Simulation summary

MgSe3Zn2 [Pmn2_1, #31] was studied in DFT (PBEsol), where its V/N equals 24 Å³ per atom.
C6Si2VW3 [P3m1, #156] (at 10 GPa) was studied in r2SCAN meta-GGA, where its dilatation ΔV/V equals -3.907 %.